| compound | space group | theory | result |
|---|---|---|---|
| tetragonal Ni5AlSe | P4/mmm | r2SCAN | formation energy -0.17 eV per atom |
| orthorhombic AgHfIrS4 | Ima2 | r2SCAN+rVV10 | density 7.37 g/cm³; cohesive energy 5.21 eV/atom |